Relaxed structures from a DFT study of a free-standing (11-20) film of 4 cation layers cut from α (corundum, R-3c) Al2O3; indexed on a 4.8 × 4.8 × 13.0 Å cell, bare

They can include metastable forms, forms that only their symmetry keeps from distorting, and reference structures, such as a clean host or a free molecule. Many lattices were held, and may come from another functional. Learned potentials proposed many of the starting structures, and made any amorphous part.

A film (16 Al and 24 O atoms), relaxed in r2SCAN+rVV10:
40
Lattice="5.1177 0 0 0.7097 6.946 0 0 0 22.9" pbc="T T F"
O 0.572 0.077 7.045
O 2.82 4.325 7.005
O 5.106 2.721 7.094
Al 1.695 3.022 7.597
Al 4.462 1.053 7.815
Al 2.286 5.894 7.817
Al 4.405 4.234 7.916
O 4.173 6.133 8.253
O 2.773 1.838 8.382
O 0.977 4.293 8.666
O 5.038 1.549 9.452
O 3.543 4.067 9.589
O 2.13 6.247 9.626
Al 3.92 5.868 10.149
Al 3.598 2.353 10.2
Al 1.675 4.487 10.323
Al 1.29 0.951 10.362
O 3.109 0.625 10.88
O 1.797 2.712 10.936
O 5.323 5.183 11.15
O 2.764 5.183 11.75
O 0.55 0.625 12.02
O 4.355 2.712 11.964
Al 3.848 0.951 12.538
Al 4.234 4.488 12.577
Al 1.04 2.353 12.7
Al 1.361 5.868 12.751
O 0.985 4.067 13.311
O 4.689 6.247 13.274
O 2.479 1.549 13.448
O 3.536 4.293 14.234
O 0.215 1.838 14.518
O 1.614 6.133 14.647
Al 1.846 4.234 14.984
Al 1.903 1.053 15.085
Al 4.845 5.894 15.083
Al 4.254 3.022 15.303
O 2.547 2.721 15.806
O 3.131 0.077 15.855
O 5.379 4.325 15.895
